DFT results

Cu3AuPd (space group C2/c, No. 15), (001) face, t_film = 4.3 Å by WC -> DOS within ~0.2 eV of E_F 0.431 states/eV per atom
Mn2TiSe4 (space group P1), Sb substituting for Se (next to 3 Mn and 1 Ti), 1 in 20 by GGA-PBEsol -> DOS within ~0.4 eV of E_F 0.635 states/eV per atom, DOS spin polarization near E_F -17.40 %, net spin magnetic moment per cell 30.13 μB, maximum site-projected spin moment 3.594 μB
HfGe2 (space group Cmcm, No. 63), neutral hafnium vacancy (VHf), 30-atom supercell by GGA-PBEsol -> DOS within ~0.4 eV of E_F 0.271 states/eV per atom
Ni2PtFe (space group I4/mmm, No. 139) by GGA-PBEsol -> bulk elastic modulus 232 GPa
Pd4Pt2Ge3 (space group Amm2) by r²SCAN -> Pd–neighbour distance averaged over the 10 closest atoms 2.786 angstrom
Hf2S3Te (space group C2/m, No. 12), isolated sheet, 1-layer slab by HISS+SOC -> theoretical minimum direct energy gap 0.926 eV
NbCuK2Se4 (space group Fddd, No. 70) by GGA-PBEsol -> theoretical minimum direct energy gap 1.821 eV
Sn4Rh (space group I4_1/acd, No. 142), (001) face, t_film = 17.4 Å by HSE -> theoretical band gap 0.00 eV
BiAlSe (space group P2_1/m, No. 11), isolated sheet, thickness of 2 layers by rVV10 -> energy of cleavage 0.33 J m-2
Ti2ZnGe3, (110) film, about 8 Å thick (on the ordered crystal's own axes), with Mn for the outermost Ti by r²SCAN -> DOS within ~0.2 eV of E_F 0.493 states/eV per atom, DOS spin polarization near E_F -13.49 %, maximum site-projected spin moment 4.039 μB
Co (space group P6/mmm, No. 191), (10-10) face, t_film = 11.2 Å by r²SCAN (remark: doubtful: it includes the strain energy of another functional's geometry) -> surface energy 2.32 J m-2 [experiment: Co (phase not stated): mean surface energy = 2.282 J/m² (high temperature, printed temperature unit doubtful)]
WNb3S8 (space group Cm, No. 8), neutral sulfur vacancy (VS) (site 7 of 8), 36-atom supercell by rVV10 -> DOS within ~0.4 eV of E_F 0.528 states/eV per atom
Nb2W2S7Se (space group P1), I substituting for S (site 6 of 7), 1 in 28 by HSEsol -> DOS within ~0.4 eV of E_F 0.317 states/eV per atom
Fe4YGe2, (100) slab, roughly 7 Å in thickness, outermost Ge sites occupied by Pb by HSE (remark: doubtful) -> workfunction 4.55 eV
Ti3MgC (space group Pm-3m, No. 221), lead dopant on a magnesium site (PbMg), sublattice concentration 1/7 by HSE -> DOS within ~0.4 eV of E_F 0.424 states/eV per atom
GaCuZr (space group F-43m, No. 216), (110) face, t_film = 12.5 Å by HSE -> workfunction 3.84 eV
Mg4Zn4S7Se (space group Pm), neutral S vacancy (site 6 of 7), 32-atom cell, from the pure elements by MS-PBEl (remark: doubtful: it includes the strain energy of another functional's geometry) -> energy of formation 3.94 eV
In2CdCu2Se5 (space group Cm, No. 8), (010) face, t_film = 6.2 Å by GGA-PBEsol -> surface energy 0.48 J m-2
Ga2NiRhLa (space group P4/nmm, No. 129), (100) face, t_film = 6.4 Å by MACE-MPA-0 (machine-learned potential) -> surface energy 1.13 J m-2
In2Al2NP3 (space group P3m1), (11-20) surface, 9.6 Å film by r2SCAN+D4 -> electron affinity χ 4.33 eV
AgPd3Ti2 (space group P4mm, No. 99), platinum dopant on a silver site (PtAg), sublattice concentration 1/4 by LDA (remark: doubtful: it includes the strain energy of another functional's geometry) -> substitution energy -1.38 eV
ScGeSb3Te7 (space group P3m1), Si substituting for Sb (site 3 of 3), 1 in 9 by LDA -> theoretical width of the largest electronic gap close to E_F 0.294 eV, theoretical occupied-unoccupied gap 0.000 eV
AgAuZrHf (space group P4mm, No. 99) by r2SCAN+SOC -> formation energy from the elements -0.38 eV per atom
ThLi2Br6 (space group P-31m, No. 162) by MACE-MPA-0+D3(BJ) (machine-learned potential) -> elastic stiffness c44 4.10 GPa, Poisson's ratio (Voigt–Reuss–Hill average) 0.276
Sr2YSbO6 (space group R-3), (11-20) surface, 5.9 Å film by HISS -> theoretical minimum direct energy gap 4.711 eV
Cu2AgRu, (11-20) slab, thickness ≈ 8 Å by GGA-PBEsol -> DOS within ~0.2 eV of E_F 0.778 states/eV per atom, DOS spin polarization near E_F 4.04 %
CdSiPAs (space group Cc), (010) surface, 12.2 Å film by r2SCAN+D3(BJ) -> electron affinity χ 4.29 eV
Cu15Ni (space group P-6m2, No. 187), neutral copper vacancy (VCu) (site 2 of 5), 48-atom supercell by HSE -> DOS within ~0.4 eV of E_F 0.250 states/eV per atom
LaNb2O6 (space group C2/m), (110) surface, 7.3 Å film by r²SCAN -> surface energy 0.75 J m-2
C15 Co2Ti, beryllium dopant on a cobalt site (BeCo), dopant: Be, 6.25% by GGA-PBEsol -> DOS within ~0.4 eV of E_F 1.343 states/eV per atom
AlMn (space group Pm-3m, No. 221), beryllium dopant on a manganese site (BeMn), dopant: Be, 12.5% by HISS -> DOS within ~0.4 eV of E_F 0.231 states/eV per atom, DOS spin polarization near E_F -50.71 %, net spin magnetic moment per cell 24.53 μB, maximum site-projected spin moment 3.931 μB
Sn3O4 (space group Pbam) by GGA-PBEsol -> lattice parameter a 7.283 angstrom, b 9.422 angstrom, cell length c 3.250 angstrom, calculated density 6.256 g/cm³, mean nearest-neighbour (NN) spacing 2.109 angstrom, minimum interatomic distance 2.065 angstrom